First-principles data

With harmonic transition-state theory on RPBE//rev-vdW-DF2, we obtain for the reaction Ru(cymene)(chd)* → Ru(cymene)* + chd* on Ru(0001) precovered with 10.1 H per nm² (1.59 nm² cell, chd: 1,3-cyclohexadiene, cymene: p-cymene) (remark: the layer rearranges into a higher form than its reference, and a lower one may exist; the search may have missed a lower arrangement of the layer; the path may rise further; only an estimate, as no saddle converged; may be too fast, as any rise to the separated fragments isn't counted; the reactant is unbound in this method, so this means little) a log10 of the forward rate constant in s⁻¹ at 200 °C of 3.2, a log10 of the forward rate constant in s⁻¹ at 300 °C of 4.9 and a log10 of the forward rate constant in s⁻¹ at 400 °C of 6.2.
Calculations on the gas-phase ion-pair formation e⁻ + SbCl2(OiPr) → SbCl2⁻ + OiPr⁺ (rearranged) + e⁻ with CCSD(T)//ωB97X-D3(BJ) (remark: not checked against measurements; a ground state's spin is unsure) yield a reaction threshold energy from thermochemistry at 0 K of 7.11 eV.